Computed values

## Mn2(CO3)3 [P-1]
r2SCAN+U results
m_e* at 3° from [10−1]: 0.75 mₑ
effective electron mass at 18° to the b* axis: 13 mₑ

## Na5YMo4O16 [I41/a]
r2SCAN results
effective mass of electrons in the (001) plane: 4.2 mₑ
effective electron mass in the c direction: 7.7 mₑ

## ZrGeO4 [#141]
r2SCAN results
effective mass of electrons in the (001) plane: 0.96 mₑ
effective electron mass in the c direction: 0.51 mₑ

## Bi2SiO5 [C2/c]
r2SCAN results
m_e* at 3° from [10−1]: 0.76 mₑ
m_e* along b: 0.92 mₑ
m_e* at 15° from [101]: 1.4 mₑ

## Re2O13S2 [#32]
r2SCAN+rVV10 results
m_e* along b: 9.6 mₑ
m_e* along a: 16 mₑ

## Ca8H2As4O [#139]
r2SCAN results
effective mass of electrons in the (001) plane: 0.74 mₑ
effective electron mass in the c direction: 1.6 mₑ

## K3BP2 [#15]
r2SCAN+rVV10 results
conduction-band effective mass along the [10−1] axis: 0.37 mₑ
m_e* at 3° from [101]: 0.93 mₑ
m_e* along b: 1.9 mₑ

## C15H17BrO3S [#2]
r2SCAN+rVV10 results
conduction-band effective mass at 9° to the b direction: 2.4 mₑ
electron effective mass at 12° from the normal to the bc plane: 8.1 mₑ

## Nd2O2CN2 [#164]
r2SCAN results
effective mass of electrons in the (001) plane: 0.80 mₑ
effective electron mass in the c direction: 2.5 mₑ

## V3Mg4LiO12 [#122]
r2SCAN results
effective mass of electrons in the (001) plane: 7.9 mₑ

## In2S3 [Pbam]
r2SCAN+rVV10 results
effective electron mass in the c direction: 0.18 mₑ
m_e* along b: 0.21 mₑ
m_e* along a: 0.24 mₑ

## CuFeP2O8 [#11]
r2SCAN+U results
m_e* along b: 0.41 mₑ
m_e* at 4° from [101]: 3.9 mₑ

## RhLaF6 [#148]
r2SCAN results
effective mass of electrons in the (001) plane: 3.1 mₑ
effective electron mass in the c direction: 2.4 mₑ

## TlKSiS3 [#12]
r2SCAN+rVV10 results
m_e* along b: 0.79 mₑ
m_e* at 6° from [10−1]: 0.85 mₑ
m_e* at 15° from [101]: 2.7 mₑ

## K2Zn(NH2)4 [P21/c]
r2SCAN results
electron effective mass at 8° from the normal to the ab plane: 0.43 mₑ
m_e* along b: 0.44 mₑ
electron effective mass at 8° from the a axis: 0.49 mₑ

## Cs2Np2(PO4)F7 [P21/c]
r2SCAN results
effective electron mass in the c direction: 6.1 mₑ